amorphous In-Ga oxide (In:Ga = 3:1), O atom (neighbours Ga at 1.79 Å (which has 4 O), In at 2.09 Å (6 O), In at 2.17 Å (5 O); 2.4 Å from the defect) at interstitial H (charge -1; as H on metal; nearest metals In at 1.7 Å, In at 2.1 Å, In at 2.9 Å, Ga at 3.0 Å and In at 3.6 Å) by r2SCAN ΔSCF (remark: not checked against measurements; a learned potential made the glass; usually not the lowest form at this charge; includes a lasting rearrangement of the glass; without the cell's charged background, about 0.2 eV higher per unit of positive charge) → O 1s XPS binding energy shift vs. the mean over O atoms in the defect-free film 0.18 eV
amorphous In-Ga-Zn-O (In:Ga:Zn = 1:3:6), O atom (of a hydroxyl; neighbours Ga at 1.89 Å (which has 4 O), Zn at 2.14 Å (5 O), In at 2.27 Å (5 O); H at 1.005 and 2.28 Å; 1.0 Å from the defect) at two interstitial H from a split H2 (charge 0; as one H on metal and a hydroxyl; the metals nearest to either H are Zn at 1.7 Å, Zn at 1.8 Å, Ga at 2.3 Å, Zn at 2.5 Å and In at 2.7 Å) by r2SCAN ΔSCF (remark: a learned potential made the glass) → O 1s XPS binding energy shift vs. the mean over O atoms in the defect-free film 1.79 eV